First-principles data

Bi2InO4F (C2/m), (010) surface, 6.8 Å film
functional: r²SCAN+D3(BJ)
calculated smallest direct gap: 2.533 eV

monoclinic Ca₂AgBiSe₄ (P2/m), neutral Va_Ca center (site 2 of 2), 32-atom host supercell, chemical potentials taken from the elemental phases
functional: MACE-MPA-0 (machine-learned potential)
defect formation energy: 4.55 eV

NaMg2AlSeS3 (Cm)
functional: DD-PBE0
calculated band gap: 4.70 eV

monoclinic In₄AlN₅ (Cm)
functional: PET-MAD-S 1.6 (machine-learned potential)
volume: 14.4 Å³/atom

NiCuGa4 (Fmmm), Au substituting for Ni, 1 in 4
functional: PBEsol
density of states within about 0.4 eV of the Fermi level: 0.403 states/eV per atom

Sc5Co (C2/m), (100) surface, 10.1 Å film
functional: PBEsol
surface energy: 1.18 J/m2

tetragonal Fe₂PtPdNi₂ (101) surface (P4/mmm), 10.2 Å thick film
functional: PBEsol
calculated band gap: 0.00 eV

rhombohedral CuAg₂Sn₃Sb₃ (R3)
functional: r²SCAN+rVV10
density of states within about 0.4 eV of the Fermi level: 0.432 states/eV per atom
energy of mixing from CuSnSb and AgSnSb in the P3m1 structure: 17.97 meV/atom

triclinic Ga₄Al₃P₂As₅ (P1), Ge_P center (next to 2 Al and 2 Ga), 1 out of 4
functional: r2SCAN
lattice constant a: 3.972 Å
lattice constant b: 6.891 Å
lattice constant c: 12.00 Å
mean distance from the doped site to its 4 nearest neighbours: 2.435 Å
change in volume per atom: 1.095 %

triclinic cobalt pyroborate (P-1), Cr_Co center (site 2 of 2), 1 out of 8
functional: N12
remark: doubtful
calculated widest gap near the Fermi level: 0.296 eV

LiCo6Ge6 (P6/mmm)
functional: MACE-MPA-0 (machine-learned potential)
energy of formation: -0.26 eV/atom

tetragonal Pb₄Se₃Te (P4/mmm), Bi_Te center, 1 out of 4
functional: r2SCAN
lattice constant a: 4.430 Å
lattice constant c: 12.58 Å
mean distance from the doped site to its 6 nearest neighbours: 3.157 Å
change in volume per atom: -0.135 %

Sr3Sn2GeF18 (Immm)
functional: r2SCAN
energy of formation: -3.31 eV/atom

cubic MnRhTe (110) surface (F-43m), 10.7 Å thick film
functional: r2SCAN
density of states within about 0.2 eV of the Fermi level: 0.445 states/eV per atom
spin polarisation near the Fermi level: 67.37 %
largest spin moment on one atom: 4.103 μB

tetragonal Ca₂ScRh₇P₃ (I-4m2), Ti_Ca center, 1 out of 4
functional: PBEsol
density of states within about 0.4 eV of the Fermi level: 0.618 states/eV per atom

trigonal Zr₇TaAu₂C₄As₂ (P3m1), middle dopant–dopant configuration
functional: HISS
density of states within about 0.4 eV of the Fermi level: 0.379 states/eV per atom